{"compound": "SnC", "space_group": "R3m", "method": "PBEsol", "volume [Å³ per atom]": 15.9}
{"compound": "ordered Mg0.6Zn0.4O", "space_group": "R-3m", "system": "biaxial ε∥ = -0.8%, (0001) plane", "method": "r2SCAN", "volume [Å³ per atom]": 9.3}
{"compound": "Ir2LaP2", "space_group": "I4/mmm", "system": "6 GPa", "method": "HSE06", "remark": "without LO-TO splitting", "top optical phonon [cm⁻¹]": 434}
{"compound": "InCuSb2", "space_group": "Cmmm", "method": "PBEsol", "energy of formation [eV per atom]": 0.08}
{"compound": "CdZn3Se2Te2", "space_group": "R3m", "method": "PBEsol", "bulk modulus [GPa]": 52}
{"compound": "SnMgLi2S4", "space_group": "P2/m", "method": "r2SCAN", "mean distance from the S site to its 6 nearest neighbours [Å]": 2.624}
{"compound": "NiMnTaTi", "space_group": "F-43m", "system": "biaxial ε∥ = +0.5%, (001) plane", "method": "r2SCAN", "density [g/cm³]": 10.35, "mean distance to the nearest neighbour [Å]": 2.613, "shortest distance from Ti to its first shell of neighbours [Å]": 2.613, "longest distance from Ti to its first shell of neighbours [Å]": 2.613, "strain normal to the (001) plane [%]": -0.576}
{"compound": "Al3Fe4Ge", "space_group": "Im-3m", "method": "PBEsol+DMFT", "largest lasting moment of a d shell in the paramagnet [μB]": 0.395, "largest instantaneous moment of a d shell [μB]": 1.670, "mass enhancement of the quasiparticles": 1.538}
{"compound": "InAlGa2N3As", "space_group": "Pm", "method": "r2SCAN", "volume [Å³ per atom]": 14.7}
{"compound": "Sc2ZnGeO6", "space_group": "R3", "system": "+5.4% shear strain between [11-20] and [1-100]", "method": "PBEsol", "lowest optical phonon at the zone centre (negative if imaginary) [cm⁻¹]": 104.5, "mean electronic relative permittivity": 4.725, "long-wavelength refractive index (mean over directions)": 2.174}
{"compound": "CoRhCaP2", "space_group": "I-4m2", "method": "r2SCAN", "computed band gap [eV]": 0.00}
{"compound": "TeSe3O", "space_group": "P1", "system": "+2% (010) biaxial strain, out-of-plane dimension fixed", "method": "MACE-MPA-0 (machine-learned potential)", "lowest optical phonon at the zone centre (negative if imaginary) [cm⁻¹]": 28.12}